formula  functional  remark  adatom–Te bond length (shortest) at the lowest-barrier diffusion transition state [Å]  adatom height at the transition state of the easiest hop, relative to the clean surface's outermost atom [Å]  q_Bader at the saddle point of the easiest hop [e]  Hirshfeld spin moment (absolute value) of the diffusing adatom at the top of the lowest hopping barrier [μ_B]
a single Si adatom on monolayer MoTe2  r2SCAN+rVV10  functionals disagree on its spin  2.68  2.05  0.23  0.88